DFT results

* Mg$_{4}$PdAu$_{3}$Al$_{2}$ (C2): LAK (remark: doubtful: it includes the strain energy of another functional's geometry) mixing energy relative to Mg$_{2}$Pd$_{2}$Al and Mg$_{2}$Au$_{2}$Al in the Immm structure -11.36 meV atom⁻¹
* InGa$_{3}$Al$_{2}$As$_{6}$ (Pmm2): GFN1-xTB (tight binding) cell volume per atom 23.4 Å³/atom
* WZ GaAs, +3% biaxial strain in the (11-20) plane, other dimensions held: TPSSh theoretical energy band gap 0.55 eV; vs experimental value: unstrained GaAs (phase not stated): band gap = 1.4 eV (direct, absorption edge)
* ceria (CeO$_{2}$), +1.5% shear strain between [001] and [110]: hybrid DFT (HSE06) theoretical energy band gap 3.50 eV; vs experimental value: unstrained CeO2 (cubic, Fm-3m): band gap = 3.2 eV
* Mn5CoPt2 (I4/mmm): MGGAC theoretical energy band gap 0.00 eV
* Li$_{3}$Ba$_{2}$SrP$_{3}$ (R32): GAM B$_{0}$ 34 GPa
* CaMoB4 (P6/mmm): SevenNet-0 (machine-learned potential) E$_{form}$ -0.40 eV/atom
* MgCd$_{2}$Te$_{3}$ (Cmc2$_{1}$), -2.25% uniaxial strain along [001], other dimensions held: DFT-PBEsol total (electronic + ionic) dielectric constant 9.7
* Au$_{2}$AgGa (R$\bar{3}$m): hybrid DFT (HSE06) cell volume per atom 17.4 Å³/atom
* Nb$_{5}$VMo$_{2}$ (C2), -3% uniaxial strain along [100]: DFT-PBEsol (remark: without LO-TO splitting) highest phonon wavenumber at q = 0 (without LO–TO splitting) 255 cm⁻¹
* ordered SnPbS$_{1.5}$Se$_{0.5}$ (Pmmm): WC (remark: doubtful: it includes the strain energy of another functional's geometry) mixing energy relative to Pb$_{4}$S$_{3}$Se and Sn$_{4}$S$_{3}$Se in the Pmmm structure 10.95 meV atom⁻¹
* HfAuCu4 (F-43m): r2SCAN+SOC E$_{form}$ -0.29 eV/atom
* Al$_{8}$N$_{5}$P$_{3}$ (P3m1), on the lattice of Ga8N5P3: DFT (LDA) density of electronic states g(E) within roughly 0.4 eV on either side of the Fermi level 0.046 states/eV per atom
* ordered In$_{0.5}$Ga$_{0.5}$As$_{0.25}$Sb$_{0.75}$ (P$\bar{4}$m2): DFT (r2SCAN) cell volume per atom 30.3 Å³/atom
* Co$_{3}$Al (Fm$\bar{3}$m): DFT (r2SCAN) (remark: without LO-TO splitting) highest phonon wavenumber at q = 0 (without LO–TO splitting) 360 cm⁻¹
* BeZn$_{4}$S$_{5}$ (I$\bar{4}$m2), on the lattice of BeZn4Se5: SOGGA theoretical energy band gap 1.85 eV
* ordered Cu$_{2}$Al$_{0.5}$Ga$_{0.5}$S$_{3}$ (Cm), +2.4% biaxial strain in the (001) plane: DFT-PBEsol theoretical energy band gap 0.00 eV
* ordered Mg$_{0.5}$Cd$_{0.25}$Zn$_{0.25}$Te (P3m1): DFT-PBEsol harmonic mean of the directional hole effective masses 0.301 m₀, G$_{VRH}$ 13.42 GPa, Hill Young's modulus E$_{H}$ 36.19 GPa, stiffness matrix element C11 58.34 GPa, stiffness matrix element C12 31.64 GPa
* ordered SrCaSi$_{0.5}$Ge$_{0.5}$O$_{4}$ (C2): DFT (r2SCAN) E$_{form}$ -3.01 eV/atom
* Na$_{4}$AgCl$_{5}$ (R$\bar{3}$m): SevenNet-l3i5 (machine-learned potential) E$_{form}$ -1.57 eV/atom
* LaZnSi (I41md): r2SCAN+D3(BJ)-ATM+SOC E$_{form}$ -0.71 eV/atom
* NbFe$_{2}$Ni (P4/mmm), at 2.5 GPa: DFT-PBEsol (remark: without LO-TO splitting) highest phonon wavenumber at q = 0 (without LO–TO splitting) 285 cm⁻¹
* Mg$_{5}$PdZn (P4/mmm): PET-OMat-S (machine-learned potential) G$_{VRH}$ 24.67 GPa, Hill Young's modulus E$_{H}$ 63.42 GPa, stiffness matrix element C11 87.41 GPa, stiffness matrix element C12 20.47 GPa, stiffness matrix element C13 41.40 GPa, stiffness matrix element C33 62.44 GPa
* Cd5Cu (Pmmm): r2SCAN+D4+SOC theoretical energy band gap 0.00 eV